Computed values

Crystal & Space group & System & Method & Result \\
\hline
LiSrSb & No. 62 & - & r2SCAN+rVV10 & calculated minimum direct energy gap 1.00 eV \\
Sc2Ti3Si4 & P21/c & (11-3) surface & r2SCAN meta-GGA & surface energy γ 2.0 J m⁻² \\
Cr3SiB4 & Pmmm & - & r2SCAN meta-GGA & ratio of the second-largest to the largest principal plasma energy 0.76; planar-surface α$_{s}$ 45 %; daylight transmittance at a film thickness of 10 nm 18 %; plasmonic quality factor −ε$_{1}$/ε$_{2}$ at 633 nm 0.00; optical reflectance for 633 nm light 54 %; absolute reflectance anisotropy between polarizations at 633 nm 5 points \\
Fe$_{5}$Ga$_{3}$ & No. 65 & - & Meep, on r2SCAN & wire-grid polarizer extinction ratio at 365 nm 24.6 dB; wire-grid polarizer transmittance at 365 nm 65 % \\
Hf$_{2}$Zr$_{3}$N$_{4}$ & No. 164 & - & r2SCAN, Reuss's bound at 300 K & B$_{R}$ (300 K, r2SCAN) 219.4 GPa \\
CaLa$_{2}$Se$_{4}$ & No. 122 & - & r2SCAN+rVV10 & cell volume per atom 26 Å³/atom \\
CuV$_{2}$O$_{6}$ & No. 2 & - & DFT (PBEsol) & bulk elastic modulus 41 GPa \\
BaAu$_{3}$Si & No. 129 & - & r2SCAN meta-GGA & cell volume per atom 23 Å³/atom \\